First-principles data

crystal & functional & remark & thermodynamic threshold (T = 0 K) [eV] \\
\hline
process SiH₃Cl(g) + e⁻ → SiH₂Cl(g) + H⁺(g) + 2e⁻ & CCSD(T)//ωB97X-D3(BJ) & not checked against measurements & 17.51 \\
gas-phase dissociative electron attachment e⁻ + ZnCl(NEt2) → ZnCl + NEt2⁻ & PBE0-D3(BJ)//ωB97X-D3(BJ) & not checked against measurements & 2.23 \\